Relaxed structures from a DFT study of MgCp2 adsorbed on a free monolayer of MoS2, with one top S in 16 missing

They can include metastable forms and reference structures, such as a clean host or a free molecule. Learned potentials proposed many of the starting structures, and made any amorphous part.

A slab (C10H10MgMo16S31), relaxed in r2SCAN+rVV10 with the first atom held:
68
Lattice="12.6927 0 0 -6.3464 10.9922 0 0 0 24" pbc="T T F"
S 1.587 0.916 5.052
S 6.335 9.172 4.999
S 4.752 0.93 5.109
S 7.916 0.931 5.11
S 11.075 0.915 5.054
S -0.015 3.678 5.083
S 3.17 3.672 5.096
S 6.335 3.672 5.109
S 9.497 3.671 5.101
S -1.603 6.427 5.087
S 1.572 6.426 5.083
S 4.77 6.417 5.054
S 7.899 6.418 5.058
S -3.191 9.195 5.057
S -0.013 9.184 5.101
S 3.164 9.195 5.053
Mo -0.013 1.815 6.61
Mo 3.155 1.835 6.649
Mo -1.605 4.591 6.643
Mo 1.578 4.59 6.64
Mo 4.754 4.602 6.65
Mo -0.013 7.347 6.643
Mo -3.216 7.358 6.616
Mo 3.188 7.356 6.609
Mo 6.334 7.396 6.569
Mo -4.821 10.062 6.569
Mo 4.795 10.061 6.566
Mo 6.333 1.845 6.669
Mo 9.513 1.833 6.653
Mo 7.913 4.603 6.654
Mo -1.613 10.09 6.653
Mo 1.587 10.089 6.653
S 1.527 0.857 8.162
S 4.734 0.923 8.217
S 7.931 0.922 8.218
S 11.145 0.85 8.165
S -0.012 3.653 8.18
S 3.156 3.679 8.203
S 6.332 3.69 8.218
S 9.51 3.678 8.208
S -1.621 6.438 8.183
S 1.596 6.437 8.179
S 4.786 6.501 8.163
S 7.877 6.504 8.171
S -3.277 9.172 8.17
S -0.013 9.169 8.208
S 3.253 9.166 8.163
H 6.165 9.143 9.531
C 6.321 9.085 10.598
H 2.058 10.05 10.725
H 9.753 1.386 10.821
H -5.228 10.951 11.038
H 5.358 7.144 11.139
C 5.896 8.029 11.447
C -5.684 10.038 11.393
C 9.621 0.692 11.639
C 2.566 10.456 11.588
Mg 4.792 9.971 12.1
C 7.009 9.571 12.731
C 6.323 8.332 12.764
C 2.605 9.873 12.879
C 10.098 0.867 12.963
H 2.143 8.94 13.168
H 10.664 1.711 13.327
H 6.162 7.719 13.639
H -5.23 10.068 13.575
C 3.335 10.741 13.73
H 3.533 10.582 14.78
